When a film, in (001) orientation, of PbTe (thickness ~10 Å, Cd replacing the outermost Pb atoms) is calculated with DFT-PBEsol, the work function φ is 5.3 eV.

When a 2D sheet of WSSe in No. 160 (layer count 4) is calculated with DFT (LDA) (remark: doubtful), the ionisation energy is 5.8 eV.